a free-standing (111) film of 6 cation layers cut from polar orthorhombic (Pca21) Hf0.5Zr0.5O2, polar axis c, Hf and Zr in alternate planes, with 1 × (OH⁻ added on the positive face and H⁺ added on the negative face), doped with 1 Sr for Hf and 1 O vacancy per 45 Å² cell, dopants in the outermost cation layer at the polarization's negative face; r2SCAN+rVV10 (remark: not checked against measurements; includes a lasting rearrangement of the host); dopant solution energy (rocksalt SrO consumed, monoclinic HfO2 formed): -1.395 eV per Sr